crystal & space group & system & theory & result \\
\hline
AgAlO2 & P63/mmc & (10-10) surface, 12.5 Å film & DFT-r2SCAN & E_vac − E_VBM 5.4 eV \\
ScV4Ru5 & P4/mmm & (110) surface, 6.4 Å film & DFT-r2SCAN & surface energy per unit area 2.4 J/m2 \\